With r2SCAN+rVV10, we obtain for Fm-3m ZrC(100) on F-43m ZnS(100) (remark: this method failed a lab check: work of separation) an interface separation energy of 1.11 J/m².